First-principles data

TaN (space group Fm-3m), free-standing 2.92 nm thick (111) film, 23 atomic layers, both faces Ta-terminated; RPBE on rescaled r2SCAN geometries (remark: not checked against measurements); energy ΔE above the bulk crystal at T = 0 K with Ta metal as the reservoir for atoms in excess of stoichiometry: 0.103 eV atom⁻¹; excess energy per unit nominal surface area at 0 K with metallic tantalum as the reference for surplus atoms: 2.23 J/m²
ZrSi2 (space group Cmcm), free-standing 1.73 nm thick (010) film, 11 atomic layers, both faces Si-terminated and cut 2.14 Å above the next Zr layer; r²SCAN (remark: not checked against measurements); energy ΔE above the bulk crystal at T = 0 K with diamond-phase Si as the reservoir for atoms in excess of stoichiometry: 0.255 eV atom⁻¹; surface energy per nominal area at 0 K (excess atoms referenced to diamond-cubic Si): 2.12 J/m²
Ru<sub>2</sub>Si (space group Pnma, #62), freestanding [001]-oriented nanowire, 0.58 nm in diameter,, 15 atoms/cell, cell formula Ru<sub>10</sub>Si<sub>5</sub>; RPBE on rescaled r2SCAN geometries (remark: not checked against measurements; partly reconstructed from the ideal cut); per-atom excess energy E<sub>exc</sub> vs. bulk (0 K): 1.262 eV atom⁻¹; excess energy per unit nominal surface area at 0 K: 2.21 J/m²
Al (space group Fm-3m, #225), freestanding [111]-oriented nanowire, 2.41 nm in diameter,, periodic cell containing 199 atoms; r²SCAN (remark: not checked against measurements); per-atom excess energy E<sub>exc</sub> vs. bulk (0 K): 0.186 eV atom⁻¹; excess energy per unit nominal surface area at 0 K: 1.14 J/m²
W2N (space group I41/amd), free-standing 1.18 nm thick (001) film, 18 atomic layers, both faces W-terminated and cut 0.14 Å above the next N layer; RPBE on rescaled r2SCAN geometries (remark: not checked against measurements); per-atom excess energy E<sub>exc</sub> vs. bulk (0 K): 0.236 eV atom⁻¹; excess energy per unit nominal surface area at 0 K: 1.81 J/m²
ScAl (space group Pm-3m, #221), freestanding 3.02-nm-thick (111)-oriented thin film, 31 atomic planes, top and bottom surfaces terminated by aluminum; RPBE on rescaled r2SCAN geometries (remark: not checked against measurements); energy ΔE above the bulk crystal at T = 0 K with Al metal as the reservoir for atoms in excess of stoichiometry: 0.109 eV atom⁻¹; excess energy per unit nominal surface area at 0 K with metallic aluminum as the reference for surplus atoms: 1.34 J/m²
Ni<sub>2</sub>Al<sub>3</sub> (space group P-3m1, #164), freestanding [2-1-10]-oriented nanowire, 1.08 nm in diameter,, 27 atoms/cell, cell formula Al<sub>16</sub>Ni<sub>11</sub>; PBEsol on rescaled r2SCAN geometries (remark: not checked against measurements); energy ΔE above the bulk crystal at T = 0 K with Ni metal as the reservoir for atoms in excess of stoichiometry: 0.670 eV atom⁻¹; excess energy per unit nominal surface area at 0 K with metallic nickel as the reference for surplus atoms: 2.14 J/m²
TiSi2 (space group Cmcm), free-standing 1.14 nm thick (110) film, 20 atomic layers, both faces Si-terminated and cut 0.40 Å above the next Si layer; RPBE on rescaled r2SCAN geometries (remark: not checked against measurements); energy ΔE above the bulk crystal at T = 0 K with diamond-phase Si as the reservoir for atoms in excess of stoichiometry: 0.246 eV atom⁻¹; surface energy per nominal area at 0 K (excess atoms referenced to diamond-cubic Si): 1.55 J/m²